First-principles data

Cd1 Cl6 Rb1 Sb1 (P312, #149), +2.4% biaxial strain in the (0001) plane, other dimensions held / HSE / computed minimum direct band gap 4.341 eV / elastic strain energy 4.491 meV atom⁻¹ / average in-plane stress (σ_xx + σ_yy)/2 (tensile > 0) 0.999 GPa
C26H28N4O2 (P21/c, #14), at 1 GPa / ωB97X / computed minimum direct band gap 7.010 eV
MgHg5Te6 (P3m1) / MN15 / computed minimum direct band gap 0.641 eV
Hf3 S1 Se3 Te2 (Cm, #8), +0.8% biaxial strain in the (100) plane / r2SCAN+D3(BJ) / computed minimum direct band gap 0.501 eV